Task: estimate the PBEsol ΔSCF on r2SCAN+rVV10 geometries result for a surface Hf atom (bonded to 6 O, and to F of the adsorbate; 1.3 Å below the adsorbate-free surface's top heavy atom) beside reacted SiMe3F (split into C3H9Si (on O) and F (on Hf)) on bare (-111) surface of monoclinic HfO₂ (adsorbed at a surface density of 0.76 × 10¹⁴ per cm²) (remark: its lab check passed, but had no case like this; other products may be lower; less sure for a transition metal in a compound).
Answer: Hf 4f7/2 binding energy shift relative to the substrate peak 0.08 eV